CuLi3Cl4 (I4/mmm) | r2SCAN+rVV10 | CBM effective mass: 0.55 m₀
TlInB2O6 (R-3) | DFT-HSE06 | total magnetic moment per atom: 0.00 Bohr magnetons per atom
YbCuGeH (P4/nmm) | DFT-PBE | average volume per atom: 14.6 Å³/atom
Mo3RaSe3 (P6_3/m) | r2SCAN+rVV10 | enthalpy of formation: -0.95 eV/atom